{"formula": "LuVBi₂", "sg": "C2/m", "xc": "r²SCAN+rVV10", "average volume per atom [Å³/atom]": 26.1}
{"formula": "NdRu2O5", "sg": "Cmcm", "xc": "r²SCAN", "average volume per atom [Å³/atom]": 12.0}